Calculated properties

Formula & Functional & Remark & Adsorption energy relative to the free atom (negative = bound) [eV] \\
\hline
single Ru adatom on Mo(110) with Cr in a quarter of its top layer & RPBE & the same calculation in r2SCAN+rVV10 missed its lab check on metal adatoms; the added element's arrangement is assumed & -5.893 \\
single Ru adatom on a pseudomorphic two-layer Rh film on Ru(0001) & r2SCAN+rVV10 & this method missed its lab check on metal adatoms; the program warned about an electronic state; functionals disagree on its spin; the slab's magnetism may be an artefact; the added element's arrangement is assumed & -4.833 \\